Calculated properties

* clean RuO<sub>2</sub>(110) surface, ordered monolayer of the thiol C8H18S (R-SH → RS* + H*, R = octyl, H* on a surface anion): optB88-vdW on rev-vdW-DF2 geometries (remark: not checked against measurements; r2SCAN+rVV10's magnetism here may be an artefact; a small difference, which magnifies errors; at one density or more, without spin, though the layer may be magnetic) reaction energy per added molecule (on going from 2.55 to 3.40 per nm², negative if favourable) -2.2 eV
* Si(100)-(2×1) bearing one H on each dimer atom, 6.8 per nm² of these then exchanged for F, one impact of a neutral 25 eV Ar atom, normal incidence, aim point 0.1 Å from the highest-lying Si, line–atom distances 0.59 Å (F, 1.5 Å above top) and 0.10 Å (Si, at top), 0 K slab, at the peak of the force on the projectile: r2SCAN+rVV10 on r2SCAN geometries (remark: not checked against measurements; one trajectory, not a mean) potential energy (relative to the slab at rest and the projectile far away) 8.41 eV
* Zn/Ti co-substituted wurtzite AlN with cation-site fractions of 8.33% Zn and 8.33% Ti, ε = +3% (biaxial), (0001) film, Al<sub>40</sub>Zn<sub>4</sub>Ti<sub>4</sub>N<sub>48</sub> SQS supercell, collective wurtzite-to-wurtzite inversion via the layered-hexagonal geometry: r²SCAN (remark: the same calculation in r2SCAN+rVV10 missed its lab check; real films switch at far lower fields) intrinsic coercive field from the path's steepest slope (forward) 19.0 MV/cm, intrinsic coercive field from the path's steepest slope (backward) 18.4 MV/cm
* N diffusion along the Σ9 (114)[1-10] symmetric tilt grain boundary in bcc Ta: GGA-PBEsol (remark: the same calculation in r2SCAN missed its lab check) energy of the substitutional N above the most stable state of N there 1.38 eV, energy of the interstitial N above the most stable state of N there 0.00 eV
* clean (2×2)-reconstructed GaAs(111)A surface, reaction AsH2C(CH3)3(g) → AsHC(CH3)3* + H* (dissociative adsorption; AsHC(CH3)3 goes to the Ga atom and H to the As atom) at two bonded surface atoms (bare Ga and bare As), 1.66 nm² slab cell: RPBE//r2SCAN+rVV10 (remark: r2SCAN+rVV10 missed its lab check on barriers) activation barrier (from the adsorbed state) 1.20 eV, transition-state energy (relative to the separated reactants) 1.24 eV, reverse barrier 0.98 eV, overall barrier (largest rise from any state to a later one) 1.24 eV
* thermal ALD of Ir on Ir(211) from Ir(C2H4)2(acac), then O2, doses: 10 Pa for 2 s then 100 Pa for 10 s, with 5 s purges, acac: acetylacetonate: a mean-field microkinetic model on rev-vdW-DF2 (worse than guessing on published processes) (remark: this model missed its lab check; every site acts as a step edge in the model; the model has no sink for the precursor's carbon, so any that stays limits growth; no sign that the precursor is stable; crowding rests on a rough rule; the precursor may go on decomposing, so the real window may end far lower; the film may be impure; near this end, the outcome rests on a by-product's vapour pressure, which is very unsure; near this end, etching may be this functional's error) highest temperature of the ALD window (scanned from 50 to 400 °C) 375 °C
* wurtzite BeO, Au substitutional on Be: r²SCAN (remark: the spin is unsure) unpaired electrons (charge +2) 1, unpaired electrons (charge +1) 0.0, unpaired electrons (charge 0) 1, unpaired electrons (charge -1) 0.0, unpaired electrons (charge -3) 0.0, local moment on the Au atom (charge +2, in its PAW sphere) 0.31 μB
* V_O containing one H in amorphous Ga_1Sn_2Zn_4O_x, over 6 sampled electron-trap-capable sites, E<sub>C</sub> − E<sub>F</sub> = 0 eV: r²SCAN (remark: a learned potential made the glass; not checked against measurements) share of sites whose stable charge is +1 100 %
* the aqueous cleavage of the Si-O bond of Si(OH)3-OPO(OH)2 (a cluster model of phosphosilicate glass) by water (helped by H3PO4), 3 further explicit waters, etchant at 1 mol/L, associative path: r2SCAN-D4/SMD//B3LYP-D4 (remark: this method missed its lab check; the change with temperature is unreliable) log10 of the Eyring rate per bond in s⁻¹ (80 °C, 1 mol/L of etchant) 4.7
* hydroxylated monoclinic HfO2(-111), with 2.3 terminal OH and 2.3 bridging OH per nm², band of the Mo-O stretch of OH bonded to Hf and Mo (one mode per cell) at the reacting site after the step O-MoF5* + H2O → O-MoF4(OH)* + HF (earlier: MoF6 binds at O-H and loses F as HF), 1.3 nm² cell: GGA-PBEsol (remark: not checked against measurements; other bonds also changed, which the equation doesn't show; the product may have lower forms) infrared intensity (per cell, field normal to the surface) 1.3 km/mol
* 4H-SiC, vacancy–F complex (V<sub>C</sub>–F<sub>C</sub>), 4H structure, charge state +2, defect point group C1: HSE06 at r2SCAN's lattice mean distance from F to 2 Si neighbours (for the defect's F, 96-site cell, one k-point) 1.907 Å
* amorphous Ga<sub>2</sub>O<sub>3</sub> (a-Ga<sub>2</sub>O<sub>3</sub>), O atom (bonded to 3 Ga; 3.28 Å from the defect) at an O vacancy (charge +2; the missing O was bonded to 3 Ga; nearest metals Ga at 1.8 Å, Ga at 2.5 Å, Ga at 2.5 Å, Ga at 2.5 Å and Ga at 3.1 Å): r²SCAN (remark: not checked against measurements; a learned potential made the glass; includes a lasting rearrangement of the glass; without the cell's charged background, about 0.2 eV higher per unit of positive charge; with the core hole its sign may differ) initial-state O 1s binding-energy shift (relative to its element's mean in the defect-free film) 0.10 eV, initial-state O 1s binding-energy shift (relative to the same atom without the defect) 0.41 eV